Computed values

GeSe2 [P-3m1], phosphorus substituting for selenium, 12.5% P; DFT-LDA; density of states within about 0.4 eV of the Fermi level: 0.299 states/eV per atom